Computed values

monoclinic HfO$_2$ (space group P2$_1$/c), pair made of Ta on the Hf site and La on the Hf site, charge -1, spin 1/2, about C1 symmetry, nucleus: Hf with 7 O at 2.04 to 2.24 Å, 3.5 Å from the atom with the most spin
functional: HSE
net spin on the atom (in its Voronoi cell): 0.003 electrons
net d spin on the atom (in its PAW sphere): 0.002 electrons